Simulation summary

Calculations on ordered CdSe0.5Te0.5 (P3m1, trigonal) with DFT (PBE) yield a volume of 33 Å³/atom.